Calculated properties

In5AsP2SO2 (space group Pmm2)
functional: hybrid DFT (HSE06)
remark: doubtful: it includes the strain energy of another functional's geometry
energy of mixing ΔE_mix (reference states: In₅As₃SO₂ and In₅P₃SO₂, both in space group Pmm2): 2.203 meV atom⁻¹